formula & space group & system & functional & γ_surf [J/m2] \\
\hline
tritin tetroxide & No. 14 & (100) surface & r2SCAN & 0.1 \\